First-principles data

With transition-state theory on r2SCAN+rVV10, we obtain for the reaction MoOCl4 → MoCl4* + O* at a full inhibitor layer of butylphosphonic acid (bound by BuPO3H2 → PC4H10O3* + ½ H2; 5.9 per nm²) on clean (110) surface of molybdenum (1.54 nm² cell, gas at 10 Pa) (remark: not checked against measurements; each molecule is taken to wait as the bound ion; from a constrained structure, not a true saddle; its electronic state is in doubt; other bonds change too; the adsorbed precursor is ionized, so this holds only at about one per cell; the inhibitors move aside, over an unknown barrier; the top may be a constrained point on the way into the layer; with estimated vibrations) a log10 of the prefactor of the reaction from the adsorbed state in s⁻¹ at 400 °C of 12.2 and a log10(k/s⁻¹) from the adsorbed state at 400 °C of -49.7.